Simulation summary

a free-standing (100) film of 6 cation layers cut from anatase (I41/amd) TiO2, bare
functional: PBEsol on r2SCAN+rVV10 geometries
remark: not checked against measurements; these methods wrongly put other TiO2 phases below rutile
energy with the rutile-structured bulk (P42/mnm) taken as zero: 187.8 meV per cation
energy of the parent bulk crystal relative to bulk rutile (P42/mnm): -63.4 meV per cation